Calculated properties

r2SCAN+rVV10 predicts that CuIn2Al2F15 (R-3c) has a rigidity modulus of 42 GPa and an E-modulus of 98 GPa.
r2SCAN gives ThRuAlH2 (P63/mmc) a rigidity modulus of 35 GPa and an E-modulus of 96 GPa.
r2SCAN+rVV10 predicts that Tl3In2AlSe6 (I4/mcm) has a rigidity modulus of 17 GPa and an E-modulus of 43 GPa.
r2SCAN+rVV10 gives β-NaFeO2-type cadmium germanium nitride a rigidity modulus of 75 GPa and an E-modulus of 195 GPa.
r2SCAN gives La2FePd6 (Fm-3m) a rigidity modulus of 13 GPa and an E-modulus of 39 GPa.
r2SCAN gives NdBN2 (R-3c) a rigidity modulus of 70 GPa and an E-modulus of 184 GPa.
r2SCAN gives Mn7W(PO4)12 (P1) a rigidity modulus of 64 GPa and an E-modulus of 151 GPa.
r2SCAN+rVV10 gives NaTmZrSe4 (P2/c) a rigidity modulus of 23 GPa and an E-modulus of 57 GPa.
r2SCAN gives Zr3Al2 (P42/mnm) a rigidity modulus of 69 GPa and an E-modulus of 172 GPa.
r2SCAN gives CdZnSn2O6 (Ibca) a rigidity modulus of 64 GPa and an E-modulus of 169 GPa.
r2SCAN predicts that Nb8Si11As5 (Amm2) has a rigidity modulus of 104 GPa and an E-modulus of 258 GPa.
r2SCAN predicts that A15 V3Ge (Pm-3n) has a rigidity modulus of 67 GPa and an E-modulus of 181 GPa.
r2SCAN gives PbHf7Zr8O32 (I-42m) a rigidity modulus of 50 GPa and an E-modulus of 136 GPa.
r2SCAN+rVV10 predicts that indium monoselenide (C2/m) has a rigidity modulus of 14 GPa and an E-modulus of 36 GPa.
r2SCAN gives La6Zr3N10 (C2/m) a rigidity modulus of 65 GPa and an E-modulus of 167 GPa.
r2SCAN gives RhPt6Ge (I4mm) a rigidity modulus of 44 GPa and an E-modulus of 124 GPa.
r2SCAN predicts that PdCu8Sn3 (Cmcm) has a rigidity modulus of 41 GPa and an E-modulus of 110 GPa.
r2SCAN+rVV10 gives ThOs4Sb12 (Im-3) a rigidity modulus of 74 GPa and an E-modulus of 183 GPa.
r2SCAN gives Y2Cu5Be2Al3 (P2/m) a rigidity modulus of 71 GPa and an E-modulus of 176 GPa.
r2SCAN+rVV10 gives Ge2SiSe4Br4 (P2221) a rigidity modulus of 6 GPa and an E-modulus of 14 GPa.
r2SCAN gives Rb3W2O8 (P2/c) a rigidity modulus of 10 GPa and an E-modulus of 26 GPa.
In the lab, Au (Fm-3m) shows a shear modulus of 28.2 GPa (polycrystal) and a Young's modulus of 80 GPa (fcc, 293 K). r2SCAN+rVV10 predicts that fcc gold has a rigidity modulus of 22 GPa and an E-modulus of 62 GPa.
r2SCAN gives MnTi2N3 (P-3m1) a rigidity modulus of 144 GPa and an E-modulus of 358 GPa.
r2SCAN+rVV10 predicts that zirconium monochloride (R-3m) has a rigidity modulus of 17.7 GPa and an E-modulus of 46.8 GPa.
r2SCAN+rVV10 predicts that HgSnF6 (R-3) has a rigidity modulus of 12 GPa and an E-modulus of 31 GPa.
r2SCAN+rVV10 predicts that Ca3CdZnAs2S2 (R-3m) has a rigidity modulus of 39 GPa and an E-modulus of 98 GPa.
r2SCAN+U gives Al3MoO6 (P21/m) a rigidity modulus of 83 GPa and an E-modulus of 218 GPa.
r2SCAN gives HfTaGaB3 (Cmcm) a rigidity modulus of 162 GPa and an E-modulus of 391 GPa.
r2SCAN predicts that Ba2Hg5In (Pmmn) has a rigidity modulus of 9 GPa and an E-modulus of 25 GPa.
r2SCAN+rVV10 gives Ca8MgCd3As4Te6 (Pm) a rigidity modulus of 31 GPa and an E-modulus of 76 GPa.
r2SCAN+rVV10 predicts that Na2Al2SnAs4 (P-421m) has a rigidity modulus of 29 GPa and an E-modulus of 73 GPa.
r2SCAN gives Zr2MoO7 (P21/c) a rigidity modulus of 28 GPa and an E-modulus of 72 GPa.